| Formula | Space group | Case | Theory | Remark | Result |
|---|---|---|---|---|---|
| C₆H₈Al₂O₄ | No. 2 | +2% uniaxial strain along [001] | PET-OMat-S+D3(BJ) (machine-learned potential) | - | energy relative to the unstrained structure 0.138 meV atom⁻¹; uniaxial stress (tension positive) 0.258 GPa |
| Sr2Mg2SiGe | Pmma | - | r²SCAN | - | average volume per atom 26.0 Å³/atom |
| dreyerite (bismuth orthovanadate) | - | -2.4% biaxial strain in the (001) plane | r²SCAN | - | mh* (harmonic average over directions) 0.690 mₑ; energy relative to the unstrained structure 11.78 meV atom⁻¹; average of the two in-plane principal stresses (tension taken as positive) -5.439 GPa |
| HfSnS4 | P-3m1 | - | HSE06+D3(BJ) | - | CBM effective mass 0.62 mₑ |
| Na4CsH5 | R-3m | - | r²SCAN | - | mh* (harmonic average over directions) 1.491 mₑ |
| Ti3ZnIn2 | P4/mmm | - | SG4 | - | bulk modulus 113 GPa |
| Er1 Mg3 Te4 | No. 65 | - | PET-OMat-S (machine-learned potential) | - | formation enthalpy -0.91 eV/atom |
| Au2 Cu1 La2 | No. 12 | - | PET-MAD-S 1.6 (machine-learned potential) | without LO-TO splitting | highest phonon wavenumber at q = 0 (without LO–TO splitting) 171 cm⁻¹ |